DFT results

At the r2SCAN level, Na3Sc2InO6 [C2/m, no. 12] shows a ΔE(VB1–VB2) of 0.02 eV.
According to r2SCAN, yttrium oxyfluoride [Pbca, no. 61] has a ΔE(VB1–VB2) of 0.00 eV.
At the r2SCAN level, barium selenite [R3c, no. 161] shows a ΔE(VB1–VB2) of 0.85 eV.
At the r2SCAN+rVV10 level, C8H10I2 [C2/c, no. 15] shows a ΔE(VB1–VB2) of 0.01 eV.
According to r2SCAN+rVV10, Cs2TlSbBr6 [P21/c] has a ΔE(VB1–VB2) of 0.65 eV.
At the r2SCAN level, Mg2GaNbN4 [Pmn21] shows a ΔE(VB1–VB2) of 0.00 eV.
According to r2SCAN, lanthanum fluoride [P6_3cm, no. 185] has a ΔE(VB1–VB2) of 0.02 eV.
According to r2SCAN+rVV10, C16H12N6O2 [P2_1/c, no. 14] has a ΔE(VB1–VB2) of 0.00 eV.
At the r2SCAN+rVV10 level, SrTe2 [Pnma, no. 62] shows a ΔE(VB1–VB2) of 0.24 eV.
At the r2SCAN level, Hg2(HF2)F3 [Cmcm, no. 63] shows a ΔE(VB1–VB2) of 0.07 eV.
According to r2SCAN, YBiHgO4 [C2/m, no. 12] has a ΔE(VB1–VB2) of 0.64 eV.
At the r2SCAN+rVV10 level, Ba2GeSe2S2 [P2_1/m, no. 11] shows a ΔE(VB1–VB2) of 0.11 eV.
At the r2SCAN level, CaAg2SnF8 [P2/m, no. 10] shows a ΔE(VB1–VB2) of 0.01 eV.
At the r2SCAN+rVV10 level, C7H11ClN2O2S [P-1, no. 2] shows a ΔE(VB1–VB2) of 0.10 eV.
According to r2SCAN, CdHF3 [P2_1/c, no. 14] has a ΔE(VB1–VB2) of 0.00 eV.
According to r2SCAN+rVV10, RaAgTeF [P4/nmm, no. 129] has a ΔE(VB1–VB2) of 0.00 eV.